1. PbS (space group Cmcm): HSE06 + spin-orbit coupling intrinsic conductivity normalised by the relaxation time τ at 600 K 2.8e-05 ×10¹⁸ per Ω m s, intrinsic conductivity normalised by the relaxation time τ at 900 K 0.0043 ×10¹⁸ per Ω m s
2. TbPdAs (space group No. 62): r²SCAN + spin-orbit coupling (remark: The undoped crystal's own electrons and holes change the coefficient by 10 μV/K or more up to 10¹⁹ per cm³ at 300 K, up to 10²⁰ at 600 K and up to 10²⁰ at 900 K, and the second set's often at heavier doping and lower temperature too. Those values, of which some even have their sign reversed, hang on the overlap, and on giving electrons and holes the same relaxation time. r2SCAN can close a real gap. In the DFT code and without spin-orbit coupling, HSE06 gives these bands no gap) intrinsic conductivity normalised by the relaxation time τ at 300 K 3.2 ×10¹⁸ per Ω m s, intrinsic conductivity normalised by the relaxation time τ at 600 K 7.5 ×10¹⁸ per Ω m s, intrinsic conductivity normalised by the relaxation time τ at 900 K 12 ×10¹⁸ per Ω m s